Simulation summary

Formula, Space group, Theory, Energy relative to the composition-weighted average of MnP₄ and MnAs₄ in their P1̄ forms [meV per atom]
Mn₂As₇P, "P1, no. 1", HSE, 16.32